Simulation summary

Crystal	Case	Method	Remark	Atoms-in-molecules (AIM) charge on helium [e]	Δr<sub>max</sub> of the host atoms [Å]	Strain energy of the glass network [eV]
amorphous SiO<sub>2</sub> structure of typical density obtained via bond-switching moves	one He atom, transition-state structure in the ring of 7 Si and 7 O forming one cell's limiting constriction, whose centre lies 2.44 Å from the nearest atom of the undistorted network, shortest contact 2.47 Å from guest He to host O	r2SCAN+rVV10	the glass is a bond-switching model	-0.01	0.08	0.01